Simulation summary

Compound, System, Functional, Remark, Fermi-referenced W 4f7/2 XPS binding energy calibrated to a single measured peak [eV], W 4f7/2 binding energy shift relative to the substrate peak [eV]
clean (110) surface of tungsten, "surface W atom (bonded to 10 W, and to Cl of the adsorbate; level with the adsorbate-free surface's top heavy atom; one of 7 alike) beside reacted SiCl4 (split into ClSi (on W) and 3 × Cl (on W)), adsorption density 0.88 nm⁻²", RPBE ΔSCF on r²SCAN+rVV10 geometries, "its lab check passed, but had no case like this; other products may be lower", 31.26, -0.14